First-principles data

r²SCAN run on Mn in R-3m, at 5 GPa finished: lowest optical phonon at the zone centre (negative if imaginary) = 119.3 cm⁻¹